Calculated properties

Calculations on Ba3 Lu2 O9 Tc1 (space group #164) with DFT-r2SCAN yield a main component Vzz of the EFG tensor at Lu of -0.41 ×10²¹ V/m², a ηQ(Lu) of 0.00, an absolute value of the nuclear quadrupole coupling constant of lutetium of 34.4 MHz, a frequency of the uppermost Lu NQR line of 7.38 MHz, a main component Vzz of the EFG tensor at Tc of -11.6 ×10²¹ V/m² and a ηQ(Tc) of 0.00.

Calculations on Bi1 Cu1 Mo2 O8 (space group #1) with DFT-r2SCAN yield a main component Vzz of the EFG tensor at Bi of 26.0 ×10²¹ V/m², a ηQ(Bi) of 0.57, an absolute value of the nuclear quadrupole coupling constant of bismuth of 265 MHz, a frequency of the uppermost Bi NQR line of 43.0 MHz, a main component Vzz of the EFG tensor at Cu of -6.67 ×10²¹ V/m² and a ηQ(Cu) of 0.42.

With DFT-r2SCAN, we obtain for CrFeSi (space group Cmmm) a main component Vzz of the EFG tensor at Fe of 1.95 ×10²¹ V/m², a ηQ(Fe) of 0.04, a main component Vzz of the EFG tensor at Si of -0.62 ×10²¹ V/m² and a ηQ(Si) of 0.69.

Calculations on K2CeAs2O6 (space group P-3m1) with DFT-r2SCAN yield a main component Vzz of the EFG tensor at As of -24.5 ×10²¹ V/m², a ηQ(As) of 0.00, an absolute value of the nuclear quadrupole coupling constant of arsenic of 185 MHz, a frequency of the uppermost As NQR line of 92.3 MHz, a main component Vzz of the EFG tensor at O of 9.29 ×10²¹ V/m² and a ηQ(O) of 0.12.

With DFT-r2SCAN, we obtain for La1 N6 Nd5 (space group #12) a main component Vzz of the EFG tensor at La of -0.48 ×10²¹ V/m², a ηQ(La) of 0.56, an absolute value of the nuclear quadrupole coupling constant of lanthanum of 2.41 MHz and a frequency of the uppermost La NQR line of 0.500 MHz.

Calculations on Fe1 Zr3 (space group #71) with DFT-r2SCAN yield a main component Vzz of the EFG tensor at Fe of 1.20 ×10²¹ V/m² and a ηQ(Fe) of 0.04.

With r2SCAN+rVV10, we obtain for Br5 Cd1 K1 Tl2 (space group #36) a main component Vzz of the EFG tensor at K of -2.80 ×10²¹ V/m², a ηQ(K) of 0.67, an absolute value of the nuclear quadrupole coupling constant of potassium of 4.08 MHz, a frequency of the uppermost K NQR line of 2.18 MHz, a main component Vzz of the EFG tensor at Cd of -2.99 ×10²¹ V/m² and a ηQ(Cd) of 0.85.

With DFT-r2SCAN, we obtain for Ir6 Ni1 Ru1 (space group #123) a main component Vzz of the EFG tensor at Ni of -3.71 ×10²¹ V/m², a ηQ(Ni) of 0.00, an absolute value of the nuclear quadrupole coupling constant of nickel of 14.5 MHz, a frequency of the uppermost Ni NQR line of 7.27 MHz, a main component Vzz of the EFG tensor at Ru of -0.83 ×10²¹ V/m² and a ηQ(Ru) of 0.05.

Calculations on Br5 K1 Mn1 Zn1 (space group #15) with r2SCAN+U+rVV10 yield a main component Vzz of the EFG tensor at K of 1.75 ×10²¹ V/m², a ηQ(K) of 0.10, an absolute value of the nuclear quadrupole coupling constant of potassium of 2.55 MHz, a frequency of the uppermost K NQR line of 1.28 MHz, a main component Vzz of the EFG tensor at Zn of -1.14 ×10²¹ V/m² and a ηQ(Zn) of 0.46.

With DFT-r2SCAN, we obtain for Ca2 O8 Ti3 (space group #12) a main component Vzz of the EFG tensor at Ca of -2.73 ×10²¹ V/m², a ηQ(Ca) of 0.01, an absolute value of the nuclear quadrupole coupling constant of calcium of 2.69 MHz and a frequency of the uppermost Ca NQR line of 0.577 MHz.

With r2SCAN+rVV10, we obtain for Ag1 K1 Te1 (space group #194) a main component Vzz of the EFG tensor at K of -0.18 ×10²¹ V/m², a ηQ(K) of 0.00, an absolute value of the nuclear quadrupole coupling constant of potassium of 0.263 MHz, a frequency of the uppermost K NQR line of 0.131 MHz, a main component Vzz of the EFG tensor at Ag of 16.3 ×10²¹ V/m² and a ηQ(Ag) of 0.00.

Calculations on Ac1 Mg2 N4 Ta1 (space group #31) with DFT-r2SCAN yield a main component Vzz of the EFG tensor at Mg of 0.91 ×10²¹ V/m², a ηQ(Mg) of 0.61, an absolute value of the nuclear quadrupole coupling constant of magnesium of 4.36 MHz, a frequency of the uppermost Mg NQR line of 1.23 MHz, a main component Vzz of the EFG tensor at Ac of 23.9 ×10²¹ V/m² and a ηQ(Ac) of 0.30.

With DFT-r2SCAN, we obtain for NiPdAl (space group P4/nmm) a main component Vzz of the EFG tensor at Ni of 1.70 ×10²¹ V/m², a ηQ(Ni) of 0.00, an absolute value of the nuclear quadrupole coupling constant of nickel of 6.64 MHz, a frequency of the uppermost Ni NQR line of 3.32 MHz, a main component Vzz of the EFG tensor at Pd of -6.07 ×10²¹ V/m² and a ηQ(Pd) of 0.00.

Calculations on Mo4SnGeC2 (space group P-6m2) with DFT-r2SCAN yield a main component Vzz of the EFG tensor at C of 0.39 ×10²¹ V/m² and a ηQ(C) of 0.00.

With DFT-r2SCAN, we obtain for Cu2 Rh1 Sr1 (space group #166) a main component Vzz of the EFG tensor at Cu of 4.24 ×10²¹ V/m², a ηQ(Cu) of 0.00, an absolute value of the nuclear quadrupole coupling constant of copper of 22.5 MHz and a frequency of the uppermost Cu NQR line of 11.3 MHz.

With DFT-r2SCAN, we obtain for zirconium diselenide (ZrSe2) (space group #11) a main component Vzz of the EFG tensor at Zr of -5.17 ×10²¹ V/m², a ηQ(Zr) of 0.33, an absolute value of the nuclear quadrupole coupling constant of zirconium of 22.0 MHz and a frequency of the uppermost Zr NQR line of 6.46 MHz.